DFT results

SOGGA11 predicts that Ce$_{Ti}$ in rock salt TiC (on 1 of 16 sublattice sites) has an electronic density of states near the Fermi level (within about 0.4 eV) of 0.194 states/eV per atom.
r²SCAN+D3(BJ) predicts that As$_{Te}$ (site 1 of 4) in ordered In$_{0.25}$Al$_{0.75}$Te (No. 186) (on 1 of 24 sublattice sites) has a substitution energy E$_{sub}$ of 0.87 eV.